First-principles data

1. ordered GeTe0.5Se0.5 in Pmc2_1, #26: r²SCAN+rVV10 upper bound to the double-well depth of the polar distortion 21.5 meV atom⁻¹, energy difference ΔE (non-polar reference minus polar structure) 21.5 meV atom⁻¹